First-principles data

DFT (r2SCAN) run on orthorhombic Al1 Co3 Mn2 in Cmmm finished: K0 = 197 GPa
DFT (r2SCAN) run on monoclinic Bi1 Ca2 Mn1 O6 in P21/c finished: modulus of rigidity = 74 GPa, elastic modulus = 191 GPa
DFT (r2SCAN) run on cubic Ag1 Pt7 in Fm-3m, (331) surface plane finished: specific surface energy = 1.83 J m-2
DFT (r2SCAN) run on tetragonal Al2 Au1 Zr1 in P4/mmm, (100) surface plane finished: specific surface energy = 1.74 J m-2
hybrid DFT (HSE06) run on perovskite LuGaO3 finished: calculated smallest direct band-gap energy Eg,dir = 5.72 eV, ρ_calc = 9.08 g/cm^3, ΔE vs. competing phases = 48 meV per atom [observed: LuGaO3 (phase not stated): density 8.8 g/cm³]
hybrid DFT (HSE06) run on cubic Cs2 I6 Ta1 in Fm-3m finished: calculated band-gap energy = 1.00 eV
DFT (r2SCAN) run on tetragonal Cr1 Hf5 Sb2 in I4/mcm, (110) surface plane finished: specific surface energy = 1.34 J m-2
DFT (r2SCAN) run on orthorhombic In1 Pd2 in Pnma finished: modulus of rigidity = 37 GPa, elastic modulus = 103 GPa
r2SCAN+rVV10 run on orthorhombic Ba1 Bi1 Cs1 in Pnma finished: modulus of rigidity = 7 GPa, elastic modulus = 19 GPa
r2SCAN+rVV10 run on orthorhombic Ba1 Ca1 Na1 in Imma finished: Wulff shape elongation = 1.05, Wulff shape flatness = 1.024, area fraction of the dominant facet family in the Wulff shape = 23 %, area-averaged γ of the equilibrium crystal shape (ECS) = 0.42 J m-2, formation energy of a 5 nm nanoparticle = 0.179 eV/atom, sphericity Ψ of the equilibrium particle shape = 0.97
r2SCANh run on orthorhombic Br4 Na2 Zn1 in Pnma finished: calculated smallest direct band-gap energy Eg,dir = 5.18 eV, ρ_calc = 3.44 g/cm^3, ΔE vs. competing phases = -10 meV per atom
r2SCAN+rVV10 run on Pd4AuIn in C2/m finished: volume = 15.8 Å^3/atom